Calculations on a cubic GaN (100) slab model (rock salt, Fm-3m, 8 cation layers, no substrate) (2×2 supercell, 2 H₂O adsorbed on each surface per 36 Å² cell) with r2SCAN+rVV10 (remark: not checked against measurements) yield an E_parent − E_wurtzite, wurtzite being P63mc of 867.8 meV per cation.